Computed values

CCSD(T)//ωB97X-D3(BJ) predicts that the gas-phase ion-pair formation e⁻ + HfCpF2 → HfF2⁺ + Cp⁻ + e⁻ (remark: not checked against measurements) has a thermochemical threshold energy at 0 K of 10.24 eV.